Simulation summary

## exchange reaction TaH₂(CH₃O)₃(g) + AlH₃(g) → TaH₃(CH₃O)₂(g) + AlH₂(CH₃O)(g)
PW6B95-D3(BJ)//ωB97X-D3(BJ) results
remark: not checked against measurements
reaction enthalpy at 298 K: 7.7 kJ/mol

## AlH(C₂H₅)₂ + H₂ → AlH₂(C₂H₅) + C₂H₆ (gas-phase protonolysis)
r2SCAN-D4//ωB97X-D3(BJ) results
reaction enthalpy at 298 K: -18.7 kJ/mol